Calculated properties

Q: What does r2SCAN+rVV10 give for the band of the antisymmetric Mo-N stretch of N bonded to two C and two Mo (mixed with the skeletal bend at N bonded to two C and two Mo; one mode per cell) at the reacting site before the step NMe2* → NMe* + CH3* (earlier: NMe2 is adsorbed alone) on clean Mo(110) (1.1 nm² per periodic cell) (remark: such values missed their lab check in r2SCAN+rVV10)?
A: The ω_harm is 397 cm^-1 and the ω_harm (D in place of H) is 359 cm^-1.

Q: What does PBEsol on HSE06 geometries give for a Ta–Ge defect pair (Ta_Zr–Ge_Zr) in monoclinic ZrO2 [#14] (charge 0, spin 1/2, about C1 symmetry, nucleus: Ta with 7 O at 1.96 to 2.25 Å, part of the defect, 3.89 Å from the atom with the most spin) (remark: this charge is never the stable one)?
A: The spin density integrated over the atom's Voronoi cell is 0.011 electrons.

Q: What does PBEsol + Kubo-Greenwood give for Ti randomly substituted for Cu in Cu [#225] (concentration of 5.8 per 100 host sites, no thermal vibrations, isotropic average)?
A: The residual electrical resistivity is 65.8 μΩ-cm and the concentration-normalised residual resistivity of the defects is 11 μΩ cm per % of sites.

Task: estimate the transition-state theory on HSE06//r2SCAN+rVV10 with r2SCAN+rVV10's prefactor result for a single Na adatom on bare Si(100), with buckled dimers (p(2×2)) (remark: the same calculation in r2SCAN+rVV10 missed its lab check on barriers; probably depends on the cell's size; the prefactor is assumed, and may be tenfold off; only a scale, as the barrier is under 3 kT).
Answer: per-path rate constant for hopping in the lowest-barrier direction at 400 °C 7e+10 s⁻¹

Q: What does TASK give for substitutional La on an Hf site near the amorphous HfO2/amorphous InGaZn4O7 interface (layer: amorphous HfO2, distance from interface 1: 0.8 Å, bonded atoms: 5 O) (remark: one site in one model; involves a charge at which the stack's own anions bond to each other; the same calculation in HSE06 missed its lab check)?
A: The thermodynamic transition level ε(+1/-1) relative to the valence band maximum of amorphous InGaZn4O7 is 0.72 eV.

Task: estimate the PBEsol result for (Sc,Mo)-codoped HfO2 in the non-polar Pbcn phase, with Sc on 6.25% and Mo on 3.12% of cation sites (no applied stress, one SQS realization with cell contents Hf29Sc2MoO64) (remark: not checked against measurements).
Answer: energy difference from the polar Pca2_1 phase, E − E(Pca2_1) 51.6 meV per formula unit

Task: estimate the rev-vdW-DF2 result for the transfer of one hydrogen atom from Si3H8* to the surface, leaving SiH3SiH2SiH2*, on NiSi(111) (Ni/Si-terminated, 8.6 preadsorbed CO/nm²) (slab cell with a surface area of 1.16 nm²) (remark: the surface itself rearranges; the layer rearranges into a higher form than its reference, and a lower one may exist; the saddle is mainly another motion than the bond's breaking).
Answer: silicon-hydrogen distance in the activated complex (bond being broken) 1.58 Å, transition-state imaginary-mode wavenumber with immobile slab atoms, sign dropped 218 cm^-1, net atomic Bader charges summed over the adsorbate in the transition state 0.07 e and ZPVE correction to the forward barrier height -0.05 eV

Task: estimate the RPBE//r2SCAN+rVV10 result for the reaction O-Al(NMe2)2* + NH3 → O-Al(NH2)(NMe2)* + HNMe2 (co-reactant's ligand exchange; following O-H* + Al(NMe2)3 → O-Al(NMe2)2* + HNMe2; the grafted Al is bonded to one O and one OH of the surface) on low-cristobalite SiO2(101) carrying 4.9 single (Q³) SiOH groups per 100 Å² (A_cell = 1.63 nm²) (remark: r2SCAN+rVV10 missed its lab check on barriers; a higher saddle may lie on the way; the saddle covers only a later part of the step).
Answer: energy barrier relative to the adsorbed reactants -0.11 eV and energy of the transition state with respect to the infinitely separated reactants -0.77 eV

Task: estimate the TASK result for V_Ga near the Al2O3/In0.5Ga0.5As(001) interface with As termination (interface 1, upper (001) surface of In0.5Ga0.5As, As-terminated, adjoining Al2O3: site 2.4 Å within In0.5Ga0.5As, bonded to 4 As) (remark: one site in one model; includes a wider rearrangement of the stack; the carrier is trapped on other atoms nearby; not converged with the cell's size; the same calculation in HSE06 missed its lab check).
Answer: effective correlation energy U for defect charge q = -2 -0.13 eV

Task: estimate the r2SCAN result for As on N's site in Al7BN8 [Cm] (an ordered alloy, on the 2a site with 1 B + 3 Al neighbours at a mean 1.83 Å) (remark: this charge state isn't settled; may be far off, from a poor partition).
Answer: Bader charge on As for defect charge state q = +6 1.33 e, Bader charge on As for defect charge state q = +2 -1.13 e, Bader charge on As for defect charge state q = +1 -1.51 e, Bader charge on As for defect charge state q = 0 -1.96 e and Bader charge on As for defect charge state q = -2 -1.98 e

Q: What does HSE06-D3(BJ)//r2SCAN+rVV10 give for the reaction O-Zr(C5H5)(NMe2)2* + H2O → O-Zr(C5H5)(NMe2)(OH)* + HNMe2 (co-reactant's ligand exchange; following O-H* + ZrCp(NMe2)3 → O-Zr(C5H5)(NMe2)2* + HNMe2; the grafted Zr is bonded to two O and one OH of the surface) on hydroxylated monoclinic HfO2(001), with 7.6 bridging OH per nm² (1.06 nm² cell)?
A: The post-reaction slab LUMO (vs. vacuum, any volatile product removed) is -1.82 eV.

Task: estimate the r2SCAN result for a Fe dopant on a Zn site in sphalerite ZnSe (lowest-energy configuration for each charge state) (remark: not checked against measurements).
Answer: V_rel (q = 0) 0.7 Å³, slope of the defect formation energy versus biaxial strain in the (001) plane (tensile positive) for charge state 0 -2 meV/% and ∂E_form/∂ε for [110] uniaxial loading with free lateral relaxation, tensile strain positive, charge 0 -1 meV/%